Simulation summary

Formula	Symmetry	System	Method	Cross-section at the first peak of the F K edge by the Bethe-Salpeter equation [Mb]
NF3	Fd-3, #203	element: F	the Bethe-Salpeter equation for an X-ray absorption spectrum (on r2SCAN's bands)	4.82